At the r²SCAN level, orthorhombic CsSnI3 (Pnma) (remark: it relaxed far from the starting structure) shows a cohesion energy of 2.60 eV/atom.
According to r2SCAN+rVV10, TlInP2Se6 (P-1) has a cohesion energy of 3.20 eV/atom.
At the r2SCAN+rVV10 level, Tl2CeP2S7 (P21/c) shows a cohesion energy of 4.04 eV/atom.
According to r²SCAN, wolframite-type MnMoO4 (P2/c) has a cohesion energy of 5.53 eV/atom.
At the r²SCAN level, orthorhombic CrOCl (Pmmn) shows a cohesion energy of 4.56 eV/atom.
At the r²SCAN level, spinel CdCr2O4 (Fd-3m) shows a cohesion energy of 4.90 eV/atom.
According to r²SCAN, demicheleite-(Cl) (BiSCl) (Pnma) has a cohesion energy of 2.94 eV/atom.
Experimentally, GaCl3 (phase not stated) has a cohesive energy of 2.97 eV per atom (heats of formation). According to r²SCAN, monoclinic GaCl3 (C2/m) has a cohesion energy of 3.00 eV/atom.